DFT results

Calculations on Zn-site Ga in Cd2ZnSSe2 (#36) (1 out of 6) with r2SCAN yield a substitution energy of 1.42 eV.

With r²SCAN+rVV10, we obtain for a (100)-oriented CoPdSi surface (#129) (14.0 Å slab) a density of states within about 0.2 eV of the Fermi level of 0.569 states/eV per atom, a spin polarisation near the Fermi level of -22.02 % and a largest spin moment on one atom of 1.457 μB.